Compound  Symmetry  Case  Method  Result
ScSbO4  Cmmm  -0.8% uniaxial strain along [010]  DFT-PBEsol  E_strained − E_unstrained 0.807 meV atom⁻¹; σ_uniaxial (tensile > 0) -2.366 GPa
wolframite InTaO4  P2/c  strained +6.75% in shear between [100] and [010]  DFT-r2SCAN  E_strained − E_unstrained 12.95 meV atom⁻¹; shear stress τ 5.047 GPa
trigonal B3PAsSb  P3m1  ε_[0001] = -1.6%, uniaxial  MACE-MPA-0 (machine-learned potential)  E_strained − E_unstrained 2.781 meV atom⁻¹; σ_uniaxial (tensile > 0) -3.860 GPa
orthorhombic RhIn2  Cmc21  ε_[001] = +1.5%, uniaxial  MACE-MPA-0 (machine-learned potential)  E_strained − E_unstrained 0.774 meV atom⁻¹; σ_uniaxial (tensile > 0) 0.709 GPa
monoclinic AsTe2  C2/m  strained +1.5% in shear between [001] and [010]  HISS  E_strained − E_unstrained 0.154 meV atom⁻¹; shear stress τ 0.127 GPa
cubic Ti3Ag  Pm-3n  -1% (001) biaxial strain  PET-OMat-S (machine-learned potential)  E_strained − E_unstrained 2.636 meV atom⁻¹; average in-plane normal stress (+ tensile, − compressive) -2.521 GPa
orthorhombic Ga4AlP4Sb  Imm2  -2% (001) biaxial strain  DFT (LDA)  E_strained − E_unstrained 7.325 meV atom⁻¹; average in-plane normal stress (+ tensile, − compressive) -2.841 GPa
In2ZrF6  P-3m1  -2.4% biaxial strain in the (0001) plane  optB88-vdW  E_strained − E_unstrained 3.259 meV atom⁻¹; average in-plane normal stress (+ tensile, − compressive) -1.264 GPa